Simulation summary

CaZnSiGeN4 [I-4] by r²SCAN => formation energy per atom -0.76 eV per atom
Sc5AsTe5 [C2/m, No. 12] by r2SCAN+SOC (remark: doubtful: it includes the strain energy of another functional's geometry) => formation energy per atom -1.45 eV per atom
MgPb4S2Se3 [R3m] by r²SCAN => formation energy per atom -0.82 eV per atom
NaLiZnTe2 [P3m1, No. 156] by LDA (remark: doubtful: it includes the strain energy of another functional's geometry) => formation energy per atom -0.73 eV per atom